detailed balance with unit sticking on rev-vdW-DF2 gives adsorbed Al(CH3)2I on the Al-terminated ZrAl3(110) slab in the D0₂₃ structure (remark: this method missed its lab check on binding energies; some starts fell apart, so it may be short-lived) a log10 of the desorption rate constant in s⁻¹ (200 °C) of 3.1, a log10 of the desorption rate constant in s⁻¹ (300 °C) of 5.6 and a log10 of the desorption rate constant in s⁻¹ (400 °C) of 7.4. detailed balance with unit sticking on r2SCAN+rVV10//rev-vdW-DF2 predicts that CH2CHCHCCH2 on η2-CuAl(001) with mixed Al/Cu termination (cell axes ordered b < c < a) (remark: the same calculation in rev-vdW-DF2 missed its lab check on binding energies) has a log10 of the desorption rate constant in s⁻¹ (200 °C) of -8.2, a log10 of the desorption rate constant in s⁻¹ (300 °C) of -3.4 and a log10 of the desorption rate constant in s⁻¹ (400 °C) of -0.1. detailed balance with unit sticking on optB88-vdW//rev-vdW-DF2 gives adsorbed CH3CH(CH3)CH(CH3)CH3 on Al/Ru-terminated RuAl(110) (remark: the same calculation in rev-vdW-DF2 missed its lab check on binding energies) a log10 of the desorption rate constant in s⁻¹ (200 °C) of 7.5, a log10 of the desorption rate constant in s⁻¹ (300 °C) of 9.0 and a log10 of the desorption rate constant in s⁻¹ (400 °C) of 10.1. detailed balance with unit sticking on RPBE//rev-vdW-DF2 gives Al(N(CH3)2)3 adsorbed on a (100)-oriented, aluminum-terminated NiAl substrate (remark: the same calculation in rev-vdW-DF2 missed its lab check on binding energies) a log10 of the desorption rate constant in s⁻¹ (200 °C) of 1.5, a log10 of the desorption rate constant in s⁻¹ (300 °C) of 4.6 and a log10 of the desorption rate constant in s⁻¹ (400 °C) of 6.7. detailed balance with unit sticking on optB88-vdW//rev-vdW-DF2 gives SiH3OCH(CH3)2 adsorbed on the TiSi2 (131) facet terminated by silicon and titanium (C54 structure, a axis shortest, c axis longest) (remark: the same calculation in rev-vdW-DF2 missed its lab check on binding energies; some starts fell apart, so it may be short-lived) a log10 of the desorption rate constant in s⁻¹ (200 °C) of -1.6, a log10 of the desorption rate constant in s⁻¹ (300 °C) of 1.9 and a log10 of the desorption rate constant in s⁻¹ (400 °C) of 4.2. detailed balance with unit sticking on rev-vdW-DF2 predicts that AlH2(N(CH3)2) on Ni2Al3(10-11) terminated by aluminum (remark: this method missed its lab check on binding energies) has a log10 of the desorption rate constant in s⁻¹ (200 °C) of -9.5, a log10 of the desorption rate constant in s⁻¹ (300 °C) of -4.7 and a log10 of the desorption rate constant in s⁻¹ (400 °C) of -1.4. detailed balance with unit sticking on RPBE//rev-vdW-DF2 predicts that adsorbed MoO2Br on the Mo–Si-terminated t-MoSi2(110) surface (t = tetragonal) (remark: the same calculation in rev-vdW-DF2 missed its lab check on binding energies) has a log10 of the desorption rate constant in s⁻¹ (200 °C) of -13.7, a log10 of the desorption rate constant in s⁻¹ (300 °C) of -8.1 and a log10 of the desorption rate constant in s⁻¹ (400 °C) of -4.2. detailed balance with unit sticking on optB88-vdW//rev-vdW-DF2 gives BF3 adsorbed on Pt(111) (remark: the same calculation in rev-vdW-DF2 missed its lab check on binding energies) a log10 of the desorption rate constant in s⁻¹ (200 °C) of 12.0, a log10 of the desorption rate constant in s⁻¹ (300 °C) of 12.3 and a log10 of the desorption rate constant in s⁻¹ (400 °C) of 12.5. detailed balance with unit sticking on rev-vdW-DF2 predicts that MeCpH adsorbed on Si-terminated ZrSi2(021) (axes c < a < b) (MeCpH: 1-methylcyclopentadiene) (remark: this method missed its lab check on binding energies) has a log10 of the desorption rate constant in s⁻¹ (200 °C) of 3.3, a log10 of the desorption rate constant in s⁻¹ (300 °C) of 6.0 and a log10 of the desorption rate constant in s⁻¹ (400 °C) of 7.8. detailed balance with unit sticking on optB88-vdW//rev-vdW-DF2 predicts that [CH3][N]1[SiH]2[N]([CH3])[C]12[CH3] adsorbed on Ni/Si-terminated NiSi(010) (axes b < a < c) (remark: the same calculation in rev-vdW-DF2 missed its lab check on binding energies; a pose with a barely broken bond is lower; some starts fell apart, so it may be short-lived) has a log10 of the desorption rate constant in s⁻¹ (200 °C) of -12.2, a log10 of the desorption rate constant in s⁻¹ (300 °C) of -6.3 and a log10 of the desorption rate constant in s⁻¹ (400 °C) of -2.2. detailed balance with unit sticking on r2SCAN+rVV10//rev-vdW-DF2 predicts that CpH adsorbed on Rh(100) (remark: the same calculation in rev-vdW-DF2 missed its lab check on binding energies) has a log10 of the desorption rate constant in s⁻¹ (200 °C) of -14.4, a log10 of the desorption rate constant in s⁻¹ (300 °C) of -8.8 and a log10 of the desorption rate constant in s⁻¹ (400 °C) of -4.9. detailed balance with unit sticking on optB88-vdW//rev-vdW-DF2 gives CO adsorbed on the Al/Cu-terminated (101) surface of θ-CuAl2 (remark: the same calculation in rev-vdW-DF2 missed its lab check on binding energies) a log10 of the desorption rate constant in s⁻¹ (200 °C) of 9.7, a log10 of the desorption rate constant in s⁻¹ (300 °C) of 10.8 and a log10 of the desorption rate constant in s⁻¹ (400 °C) of 11.6.